Calculated properties

With HSE06, we obtain for the (01-1) surface of LiMgInMo3O12 in P-1 (ending in 3 O over 2 O and LiMgInO, from the bulk band edges) a CBM depth below vacuum of 3.52 eV.
With r2SCAN+rVV10, we obtain for Cl6 Cu2 Ru1 in R-3, no. 148 a magnetic moment at the Cu site of 0.21 μ_B, a magnetic moment at the Ru site of 0.96 μ_B and a magnetic moment at the Cl site of 0.06 μ_B.
Calculations on the (10-11) surface of Ga1 N5 Sr6 in P63/mcm, no. 193 (GaN termination above Sr, from the bulk band edges) with HSE06 yield an ionization potential (IP) of 3.10 eV.
Calculations on the (10-1) surface of Bi1 Mg1 O5 V1 in P21/c, no. 14 (half a plane of O termination above half a plane of O, O, BiMg, O, V, 2 O, V, O, BiMg, O, 2 O, 2 O and O, from the bulk band edges) with r²SCAN yield a CBM depth below vacuum of 3.66 eV.
With HSE06 on a learned potential's paths, we obtain for S diffusing interstitially in ottemannite Sn2S3 in Pnma, no. 62 (path: the easiest) an activation energy for migration of 0.51 eV.
Calculations on the (100) surface of Cu1 In2 P1 Se2 in I-4m2, no. 119 (Cu1 In2 P1 Se2 termination above Cu1 In2 P1 Se2) with r2SCAN+rVV10 yield a surface energy per unit area of 0.71 J m⁻².
With r²SCAN, we obtain for the (10-11) surface of Al5 Ba5 Sn1 in P-6m2, no. 187 (half a plane of Ba termination above Al (out of BaAl) and BaAl) a work function φ of 2.20 eV.
With r²SCAN, we obtain for the (10-10) surface of Ca2 Pt1 Zn6 in P-3m1, no. 164 (CaZn termination above 2 Zn) a work function φ of 2.87 eV.
Calculations on Al incorporated on the Sn sublattice (Al_Sn) in Ba3 S4 Sn1 Te1 in Cmcm, no. 63 with r2SCAN+rVV10 with HSE06 band edges (remark: further charges may be stable) yield an emission FWHM at 300 K for electron capture in charge state 0 of 0.39 eV.
With r²SCAN, we obtain for the (10-1) surface of YP3O9 in P21/m (ending in 2 O over 2 O (out of P2O2), O, 2 P (out of P2O2), PO, 2 O and 2 O, from the bulk band edges) an ionization potential (IP) of 10.18 eV.
Calculations on the (10-10) surface of C40 TaSi2 in P6222, no. 180 (2 Si termination above Si) with r²SCAN yield a work function φ of 4.47 eV. In the lab, TaSi2 (P6222) shows a work function of 4.71 eV (298 K).
Calculations on F incorporated on the O sublattice complexed with Mg incorporated on the Zn sublattice (F_O–Mg_Zn) in wurtzite ZnO in P63mc, no. 186 with r²SCAN yield a binding energy of the complex (isolated defects minus complex) for (F_O–Mg_Zn)⁺ from F_O⁺ + Mg_Zn⁰ of 0.06 eV.
With r²SCAN, we obtain for the (201) surface of In1 Nb2 O6 in C2/m, no. 12 (O termination above O and InNb2O2) a half the trace of the surface stress tensor (tensile positive) of 1.6 N/m.
With r2SCAN+rVV10, we obtain for the (100) surface of Ca4 P2 Te1 in I-42d, no. 122 (half a plane of Te termination above 2 Ca, from the bulk band edges) an ionization potential (IP) of 4.27 eV.
With HSE06, we obtain for a substitutional As dopant (As_Si) in hexagonal diamond Si in P63/mmc, no. 194 a (0/+) donor level above the valence band of 0.94 eV and a (0/+) donor level below the conduction band of 0.03 eV. As measured, Si (Fd-3m) has a defect level below the conduction band of 0.054 eV (for As, shallow donor). As measured, Si (diamond, Fd-3m) has a defect level below the conduction band of 0.054 eV (for As, donor).
Calculations on La on Hg's site in Cu2HgSiSe4 in Pmn21 with r2SCAN with HSE06 band edges yield a (0/+) donor level above the valence band of 1.04 eV and a (0/+) donor level below the conduction band of 0.01 eV.